Simulation summary

gaseous Al(allyl)Me2, name: (allyl)dimethylaluminium by ωB97M-V//ωB97X-D3(BJ) -> proportion of C 2p character in the vertically ionised molecular orbital 84 %, proportion of Al 3p character in the vertically ionised molecular orbital 8 %, root-mean-square (RMS) radius of the orbital from which the electron is removed in vertical ionization 1.8 angstrom
gaseous i-C3F7, name: heptafluoroisopropyl radical by ωB97M-V//ωB97X-D3(BJ) -> proportion of C 2p character in the vertically ionised molecular orbital 66 %, proportion of F 2p character in the vertically ionised molecular orbital 26 %, proportion of the orbital losing an electron on vertical ionization that is not described by the free atoms' occupied shells 5 %, root-mean-square (RMS) radius of the orbital from which the electron is removed in vertical ionization 1.3 angstrom
gaseous HfCpH3, name: (cyclopentadienyl)trihydridohafnium by ωB97M-V//ωB97X-D3(BJ) -> proportion of C 2p character in the vertically ionised molecular orbital 86 %, proportion of Hf 5d character in the vertically ionised molecular orbital 10 %, root-mean-square (RMS) radius of the orbital from which the electron is removed in vertical ionization 1.7 angstrom
gaseous (CH2SiCl2)2, name: 1,1,3,3-tetrachloro-1,3-disilacyclobutane by ωB97M-V//ωB97X-D3(BJ) -> proportion of C 2p character in the vertically ionised molecular orbital 49 %, proportion of Cl 3p character in the vertically ionised molecular orbital 38 %, proportion of Si 3p character in the vertically ionised molecular orbital 9 %, proportion of the orbital losing an electron on vertical ionization that is not described by the free atoms' occupied shells 4 %, root-mean-square (RMS) radius of the orbital from which the electron is removed in vertical ionization 2.3 angstrom
gaseous GaH2(OSiMe3), name: dihydrido(trimethylsiloxo)gallium by ωB97M-V//ωB97X-D3(BJ) -> proportion of C 2p character in the vertically ionised molecular orbital 44 %, proportion of O 2p character in the vertically ionised molecular orbital 32 %, proportion of H 1s character in the vertically ionised molecular orbital 12 %, proportion of Si 3p character in the vertically ionised molecular orbital 6 %, root-mean-square (RMS) radius of the orbital from which the electron is removed in vertical ionization 2.1 angstrom
gaseous CF2=CH, name: 2,2-difluorovinyl radical by ωB97M-V//ωB97X-D3(BJ) -> proportion of C 2p character in the vertically ionised molecular orbital 73 %, proportion of F 2p character in the vertically ionised molecular orbital 21 %, proportion of the orbital losing an electron on vertical ionization that is not described by the free atoms' occupied shells 6 %, root-mean-square (RMS) radius of the orbital from which the electron is removed in vertical ionization 1.3 angstrom
gaseous Co(acac)2, name: bis(acetylacetonato)cobalt by ωB97M-V//ωB97X-D3(BJ) (remark: spin-contaminated) -> proportion of C 2p character in the vertically ionised molecular orbital 52 %, proportion of O 2p character in the vertically ionised molecular orbital 39 %, proportion of Co 3d character in the vertically ionised molecular orbital 5 %, root-mean-square (RMS) radius of the orbital from which the electron is removed in vertical ionization 2.0 angstrom
gaseous SnCpCl3, name: trichloro(cyclopentadienyl)tin by ωB97M-V//ωB97X-D3(BJ) -> proportion of C 2p character in the vertically ionised molecular orbital 97 %, root-mean-square (RMS) radius of the orbital from which the electron is removed in vertical ionization 1.7 angstrom